Computed values

In₂AsP (P4/mmm), SL with (m, n) = (3, 3) | r2SCAN meta-GGA | B_0 78 GPa